We ran r²SCAN+rVV10 on the 197Au Mössbauer spectrum of Ca4Au2Bi5 [P2/m] and found that its Au quadrupole splitting is 3.41 mm/s, its electric field gradient (EFG) Vzz at gold nuclei is 30.5 ×10²¹ V/m² and its quadrupole asymmetry parameter for gold is 0.59.